PBE predicts that Cs3ITe in Pnma has a volume per atom of 63 Å3/atom. the RPA on formation and cohesion (on PBEsol's orbitals) predicts that AsBaCu in P6_3/mmc has a RPA cohesive energy of 3.50 eV per atom.